With GGA-PBEsol, we obtain for Zr2Ru3GeSi3 (Amm2) (remark: without LO-TO splitting) an ω_max(Γ) of 414 1/cm. When RuAl (B2, Pm-3m) is measured, the density is 7.95 g/cm³. With r²SCAN, we obtain for RuAl (P2/m) a unit cell dimension a of 2.981 Å, a b-axis lattice constant of 2.983 Å, a c-axis length of 2.983 Å, a mass density of 8.016 g/cm³, a mean nearest-neighbor separation of 2.582 Å and an average bond length from Ru to its 8 closest atoms of 2.583 Å. With DFT-LDA, we obtain for ordered ZnS0.4Se0.2Te0.4 (No. 8) (remark: doubtful: it includes the strain energy of another functional's geometry) a formation energy per atom of -0.48 eV per atom. With AM05, we obtain for ZnSnSb2 (zinc tin antimonide) (No. 122) (under biaxial strain of +2.4% in the (001) plane) a cell volume per atom of 32.1 Å³/atom.